Calculated properties

formula	symmetry	theory	remark	ΔE$_f$ [eV atom⁻¹]
magnesium tin nitride	Ima2	optB88-vdW	doubtful: it includes the strain energy of another functional's geometry	-0.03
Na$_2$Bi$_2$Se$_3$S	Imm2	PET-MAD-S 1.6 (machine-learned potential)	-	-0.84
BaNi2GeSn	I4mm	DFT-PBE	-	-0.41
Ti$_4$FeIr$_2$Cu	R-3m	RPBE	doubtful: it includes the strain energy of another functional's geometry	-0.54
Hf2SSeTe2	P3m1	r2SCAN+rVV10	doubtful: it includes the strain energy of another functional's geometry	-1.11
GePbCSn	R3m	DFT-PBEsol	-	0.80
HfSi2	P6/mmm	PET-MAD-S 1.6 (machine-learned potential)	-	-0.19
Al$_3$BSb$_2$As$_2$	Pmm2	SevenNet-0 (machine-learned potential)	-	-0.09